Simulation summary

## BaSrGe2 in Pmc21
DFT (PBEsol) results
DOS within ~0.4 eV of EF: 0.451 states/eV per atom

## RbSrCl3 in Pnma
DFT (PBEsol) results
computed band gap Eg: 5.31 eV